DFT results

## Be5Ge2Si3N10 [C222, No. 21]
r2SCAN results
volume: 8.6 Å³ per atom

## CoGaO3(100) surface [C2/m, No. 12], on: cation
r2SCAN results
E_ads(H2O) on a metal or metalloid ion: -1.08 eV
E_ads(NH3) on a metal or metalloid ion: -1.50 eV
adsorption energy difference (H2O minus NH3) at a metal or metalloid cation site: 0.41 eV

## ZrSn3O8 [P2/m]
the study of doping limits (r2SCAN, against HSE06's band edges) results
p-type doping limit above the VBM: 0.75 eV
n-type doping limit below the conduction band minimum: -1.41 eV

## NaBaHfSbO6 [P4/nmm, No. 129]
HSE06 results
volume: 13.3 Å³ per atom

## Ga3V5O12 [I2_12_12_1, No. 24], ion: Li, by: interstitial, directions: 1
a learned potential (on structures that it relaxed and DFT didn't) results
MLFF-predicted migration energy Em of Li_i along the easiest route: 3.18 eV

## CsRbC2O4 [P2_1/c, No. 14]
derived from HSE06, and from the study of self-trapping (r2SCAN+rVV10, with the carrier's self-interaction removed), with any spin-orbit correction results
computed band gap (including any spin-orbit correction) minus the self-trapped hole level depth: 2.97 eV

## CsBi2CuSe4 [Cmc2_1, No. 36]
r2SCAN+rVV10 results
magnetic moment per atom: 0.00 μB/atom

## CdInO2 [R-3m, No. 166]
r2SCAN results
calculated density: 7.62 g/cm^3
energy above the lowest-energy combination of other phases: 266 meV atom⁻¹
atomisation energy per atom: 3.51 eV per atom
N(EF): 0.18 per eV per atom

## Ti9Zn6Sn2N6(001) surface [P-1, No. 2]
r2SCAN results
remark: on (001), next to Sn and Zn
r2SCAN energy of H2 fragments coadsorbed on neighboring sites: 0.13 eV

## Ca7TiN6 [Ibam, No. 72]
r2SCAN results
calculated density: 2.99 g/cm^3
energy above the lowest-energy combination of other phases: 27 meV atom⁻¹
atomisation energy per atom: 4.61 eV per atom

## VNi20Al2B6 [Fm-3m, No. 225]
r2SCAN results
volume: 9.6 Å³ per atom

## TaNb2Ga2C2 [P-3m1, No. 164]
r2SCAN results
formation enthalpy: -0.55 eV per atom